Computed values

DFT-PBE predicts that rock-salt ScAs [Fm-3m] (remark: without LO-TO splitting) has a highest zone-center phonon frequency of 233 cm⁻¹.
SevenNet-0+D3(BJ) (machine-learned potential) gives LaAgSTe [#14] a formation energy of -1.37 eV per atom.